Computed values

Compound  Symmetry  Method  Remark  Band gap pressure coefficient [meV/GPa]  Calculated band gap volume deformation potential [eV]  Calculated rate of change of the minimum vertical gap with the natural logarithm of volume [eV]  B [GPa]  observed
Pr₂SiO₄Te  #14  DFT-r2SCAN  4f levels left out  -9.5  0.75  0.75  78.5  -
AlNb₃As₆O₂₄  #146  DFT-r2SCAN  -  -7.3  0.28  0.34  38.8  -
Li₄BH₁₀N₃  #199  DFT-r2SCAN  -  109  -2.59  -2.84  23.8  -
NH4NaPO3F·H2O  Pc  r2SCAN+rVV10  -  130  -4.65  -4.65  35.8  -
SnMgN₂  #122  DFT-r2SCAN  -  30.6  -4.09  -4.09  134  -
ScKHBP₂O₉  #2  DFT-r2SCAN  -  55.8  -3.02  -3.10  54.1  -
Li₆NBr₃  #225  DFT-r2SCAN  -  98.9  -2.64  -2.87  26.7  -
PbO  #186  r2SCAN+rVV10  -  -67.9  1.79  0.91  26.3  PbO (phase not stated): bulk modulus = 23.1 GPa